Computed values

PET-MAD-S 1.6 (machine-learned potential) run on CaCdZnSb2 (space group P3m1) finished: lowest Γ-point phonon frequency excluding acoustic modes (imaginary reported as negative) = 50.45 cm⁻¹